| compound | symmetry | system | theory | result |
|---|---|---|---|---|
| monoclinic TiGeS2Se2 | C2/m, No. 12 | keeping the SiGeS2Se2 lattice | rVV10 | mean nearest-neighbour (NN) spacing 2.515 Å; average of the 6 shortest interatomic distances from the Ti site 2.459 Å |
| RuRh4Al5 | P4/mmm | on the lattice of RuCo4Al5 | r2SCAN | mean nearest-neighbour (NN) spacing 2.460 Å; average of the 14 shortest interatomic distances from the Rh site 2.645 Å |
| tetragonal PdPtAgGa | I4/mmm, No. 139 | (001) plane strained biaxially by +2%, remaining dimensions unchanged | r2SCAN | mean nearest-neighbour (NN) spacing 2.682 Å; smallest first-neighbour distance of palladium 2.642 Å; first-shell Pd bond distance (max.) 3.111 Å |
| YGeTe3 | P-31m | on the lattice of ScGeTe3 | rVV10 | mean nearest-neighbour (NN) spacing 2.686 Å; average of the 6 shortest interatomic distances from the Y site 3.094 Å |